HfSn2S2Se4 (P3m1); rVV10; elastic constant C33 35.49 GPa; elastic constant C44 8.66 GPa; νH 0.266
Ta2WNbP4 (P-6m2); GGA-PBEsol; elastic constant C33 450.8 GPa; elastic constant C44 209.5 GPa; νH 0.239; longitudinal sound speed in the polycrystalline material 6.243 km s⁻¹; shear sound speed (polycrystalline) 3.654 km s⁻¹; elastic-constant Debye temperature TD 487.4 K
Ta4InC2P (P-6m2); HSE06 hybrid DFT; elastic constant C33 343.8 GPa; elastic constant C44 153.6 GPa; νH 0.251; longitudinal sound speed in the polycrystalline material 5.465 km s⁻¹; shear sound speed (polycrystalline) 3.152 km s⁻¹; elastic-constant Debye temperature TD 427.7 K
Ir-Ni-Sn compound IrNiSn4 (P4/mmm); GGA-PBEsol; elastic constant C33 178.3 GPa; elastic constant C44 43.05 GPa; direction-averaged Drude plasma frequency 4.994 eV; intraband plasma energy for polarisation parallel to the basal plane 5.193 eV; ωp ∥ c 4.568 eV; mean ρ0 × λ over crystal directions 16.61 10⁻¹⁶ Ω m²
potassium lanthanum selenide KLaSe2 (P63/mmc); DFT-LDA; elastic constant C33 56.55 GPa; elastic constant C44 21.04 GPa; νH 0.263; longitudinal sound speed in the polycrystalline material 3.816 km s⁻¹; shear sound speed (polycrystalline) 2.163 km s⁻¹; elastic-constant Debye temperature TD 229.8 K
Al5P2AsSb2 (R3m); GGA-PBEsol; elastic constant C33 134.2 GPa; elastic constant C44 30.68 GPa; νH 0.273; hardness (Vickers, empirical estimate) 5.413 GPa; longitudinal sound speed in the polycrystalline material 5.702 km s⁻¹; shear sound speed (polycrystalline) 3.184 km s⁻¹
yttrium palladium aluminum silicide Y3PdAl3Si2 (P-62m); HSE06 hybrid DFT; elastic constant C33 192.1 GPa; elastic constant C44 98.91 GPa; νH 0.228; longitudinal sound speed in the polycrystalline material 6.231 km s⁻¹; shear sound speed (polycrystalline) 3.700 km s⁻¹; elastic-constant Debye temperature TD 454.9 K
tungsten titanium molybdenum sulfide WTiMo2S8 (P-6m2); rVV10; elastic constant C33 55.77 GPa; elastic constant C44 10.51 GPa; νH 0.265
CaAu4P2 (R-3m); GGA-PBEsol; elastic constant C33 100.9 GPa; elastic constant C44 17.66 GPa; νH 0.417; longitudinal sound speed in the polycrystalline material 3.128 km s⁻¹; shear sound speed (polycrystalline) 1.180 km s⁻¹; elastic-constant Debye temperature TD 151.2 K
ordered Be2Ge0.5Sn0.5 (R-3m); GGA-PBEsol; elastic constant C33 130.8 GPa; elastic constant C44 10.68 GPa; νH 0.403; longitudinal sound speed in the polycrystalline material 4.989 km s⁻¹; shear sound speed (polycrystalline) 2.014 km s⁻¹; elastic-constant Debye temperature TD 280.1 K
Fr2MoOCl5 (I4mm); HISS; elastic constant C33 16.60 GPa; elastic constant C44 5.93 GPa; largest on-site spin moment 0.495 μB; νH 0.279; longitudinal sound speed in the polycrystalline material 1.946 km s⁻¹; shear sound speed (polycrystalline) 1.077 km s⁻¹
Ca2RuZn6 (P-3m1); GGA-PBEsol; elastic constant C33 107.2 GPa; elastic constant C44 34.43 GPa; νH 0.323; longitudinal sound speed in the polycrystalline material 4.290 km s⁻¹; shear sound speed (polycrystalline) 2.193 km s⁻¹; elastic-constant Debye temperature TD 281.6 K